Simulation summary

Ta(NtBu)(NEt2)3 adsorbed on bare hexagonal La2O3(0001), non-dissociative adsorption, θ = 0.62 nm⁻² | r2SCAN+rVV10 | shortest bond from adsorbate N to surface La 2.72 Å | shortest bond from adsorbate Ta to surface O 2.00 Å | largest change in Ta-N bond length on adsorption 0.163 Å | largest change in C-N bond length on adsorption 0.024 Å | largest change in C-H bond length on adsorption -0.014 Å